With r2SCAN+rVV10, we obtain for the reaction B2H6(g) → BH3* + BH3(g) (dissociative adsorption; one BH3 stays on the Ge atom) at the two atoms of one dimer (bare Ge and bare Si) on otherwise H-covered Ge(001)-2×1 (2.56 nm² cell) a length of the new B-Ge bond in the product of 2.11 Å.